When SnGe<sub>2</sub>N<sub>4</sub> (Imma, No. 74) is calculated with PET-OMat-S (machine-learned potential), the elastic Debye temperature is 655.9 K. We ran PBEsol on WRhCu<sub>2</sub> (P4/mmm, No. 123) and found that its elastic Debye temperature is 280.9 K. We ran PBEsol on BeSnPAs (Cc, No. 9) and found that its elastic Debye temperature is 380.0 K. We ran PBEsol on La2PdIrMg4 (Amm2) and found that its elastic Debye temperature is 252.7 K. When Y<sub>3</sub>FeSb (Pm-3m, No. 221) is calculated with HSE06, the elastic Debye temperature is 243.9 K. When Nb<sub>5</sub>Ti (C2/m, No. 12) is calculated with PBEsol, the elastic Debye temperature is 236.1 K. When Sr<sub>2</sub>Y<sub>2</sub>O<sub>5</sub> (C2/m, No. 12) is calculated with PBEsol, the elastic Debye temperature is 427.1 K. When Sr<sub>2</sub>AlAsO<sub>6</sub> (Fm-3m, No. 225) is calculated with HSE06, the elastic Debye temperature is 712.7 K. We ran LDA on K<sub>2</sub>ZnO<sub>2</sub> (I4/mmm, No. 139) and found that its elastic Debye temperature is 290.1 K. We ran r2SCAN on Cs<sub>2</sub>SnHgCl<sub>6</sub> (R-3, No. 148) and found that its elastic Debye temperature is 155.9 K. When MgPbHg2S4 (I-42m) is calculated with PBEsol, the elastic Debye temperature is 118.3 K. We ran r2SCAN on Sr<sub>4</sub>Sb<sub>2</sub>O (I4mm, No. 107) and found that its elastic Debye temperature is 257.6 K.